Simulation summary

formula; symmetry; functional; result
K6HgTe4; P63mc; r2SCAN+rVV10; "mass density 3.65 g/cm3; energy above the convex hull of competing phases -27 meV/atom; cohesive energy of the solid 2.57 eV atom⁻¹"
KSr3SnSb; Pmc21; r2SCAN+rVV10; "mass density 3.99 g/cm3; energy above the convex hull of competing phases 82 meV/atom; cohesive energy of the solid 2.96 eV atom⁻¹"
NaMgH3; R-3c; r2SCAN+rVV10; "mass density 1.53 g/cm3; energy above the convex hull of competing phases -18 meV/atom; cohesive energy of the solid 2.30 eV atom⁻¹"
yavapaiite-type BaTi(PO4)2; -; r2SCAN+rVV10; "mass density 3.82 g/cm3; energy above the convex hull of competing phases -33 meV/atom; cohesive energy of the solid 6.10 eV atom⁻¹"
Rb3Cu3As2; R-3m; r2SCAN+rVV10; "mass density 4.70 g/cm3; energy above the convex hull of competing phases 0 meV/atom; cohesive energy of the solid 2.98 eV atom⁻¹"
LaY2IrI3; P21/m; r2SCAN+rVV10; "mass density 6.39 g/cm3; energy above the convex hull of competing phases 5 meV/atom; cohesive energy of the solid 4.90 eV atom⁻¹; D(EF) 0.52 per eV per atom"
NaTi2N3; I4/mmm; r²SCAN; "mass density 3.63 g/cm3; cohesive energy of the solid 5.61 eV atom⁻¹"
Ce3GeO8; I-42m; r²SCAN; "mass density 6.58 g/cm3; energy above the convex hull of competing phases 54 meV/atom; cohesive energy of the solid 6.40 eV atom⁻¹"
Cs2NaAlP2; Ibam; vdW-DF3-opt2; "mass density 3.70 g/cm3; energy above the convex hull of competing phases -65 meV/atom"
Ca2SnGe2; P4/mbm; r²SCAN; "mass density 4.66 g/cm3; energy above the convex hull of competing phases 19 meV/atom; cohesive energy of the solid 3.65 eV atom⁻¹; D(EF) 0.39 per eV per atom"
CsNaZrF6; F-43m; r²SCAN; "mass density 3.55 g/cm3; energy above the convex hull of competing phases 35 meV/atom; cohesive energy of the solid 5.05 eV atom⁻¹"
double perovskite Ba2LuBiO6; -; r²SCAN; "mass density 8.07 g/cm3; energy above the convex hull of competing phases -95 meV/atom; cohesive energy of the solid 5.45 eV atom⁻¹"